Computed values

Calculations on Bi₂InO₆ (bismuth indium oxide) [P321] with DFT (r2SCAN) yield an elongation of the equilibrium shape of 1, a flatness of the equilibrium shape of 1.264, a share of the equilibrium shape on its main form of face of 47 %, a mean surface energy of the equilibrium shape of 0.80 J/m², a formation energy of a 5 nm particle of -1.096 eV per atom and a sphericity of the equilibrium shape of 0.94.

Calculations on the (21-32) facet of MgNb₂Ru₃ intermetallic [P-3m1] with DFT (r2SCAN) yield a work function of 3.8 eV.

With r²SCAN+rVV10, we obtain for the (001) surface of ZrTi2O [Cmmm] a surface energy of 2.6 J/m².

Calculations on Sc₁₅InTa₁₆O₆₄ (scandium indium tantalum oxide) [C2] with DFT (r2SCAN) yield a formation energy of -3.4 eV per atom.

With DFT (r2SCAN), we obtain for MoCoPt₂ intermetallic [P4/mmm] (remark: the magnetic order is undecided) a largest atomic moment of 1.93 μB, a magnetisation of 0.10 T, a size of the spin polarisation at Fermi level of 27 % and a lead of parallel spins over the best other order of -39 meV per magnetic atom.

Calculations on the (001) facet of Pd₄CuGaP (palladium copper gallium phosphide) [P4/mmm] with RPBE yield an adsorption energy of S by RPBE of -0.51 eV.

With r²SCAN+rVV10, we obtain for ordered Ga₀.₅Al₀.₅P [R3m] a bulk modulus of 91 GPa.

With RPA, on RPBE's structures, we obtain for a B2 RhGa(110) slab [Pm-3m] (sites: 1) an adsorption energy of CO in the RPA of -1.35 eV.

With DFT (r2SCAN), we obtain for SrCaCdP₂ (strontium calcium cadmium phosphide) [Cmc2₁] (spin-paired calculation) a formation energy of -1.1 eV per atom.

Calculations on D019 Co3Pt [P63/mmc] with DFT (r2SCAN) yield a bulk modulus of 230 GPa.

Calculations on lanthanum silver oxysulfide [P4/nmm] with r²SCAN+rVV10 yield a density of 6.62 g/cm³, an energy above competing phases of -28 meV/atom and a cohesive energy of 5.59 eV/atom. When LaAgOS (P4/nmm) is measured, the density is 6.3 g/cm³ (directly measured, not from X-ray cell, measured density).

Calculations on the (0001) facet of La₄Mg₃Sn intermetallic [R-3m] with r²SCAN+rVV10 yield a surface energy of 1.0 J/m².

Calculations on the (110) surface of Fe2Co3 [I4/mmm] with RPBE yield an adsorption energy of H by RPBE of -0.45 eV, an adsorption energy of CH3 by RPBE of 0.70 eV and an adsorption energy of H less that of CH3 by RPBE of -1.15 eV.

With the study of a defect (r²SCAN+rVV10, against HSE06's band edges), we obtain for interstitial Cu in AgGaTeSe [I212121] a defect's formation energy in mid-gap, under the growth that favours it of 1.13 eV and an interstitial's formation energy in mid-gap, from its element of 0.96 eV.

Calculations on the (0001) facet of TiPtAl intermetallic [P6₃/mmc] with DFT (r2SCAN) yield a surface energy of 1.6 J/m².

Calculations on ThAuAl₂ intermetallic [Cmcm] with DFT (r2SCAN) yield a net magnetic moment of 0.0 μB per atom.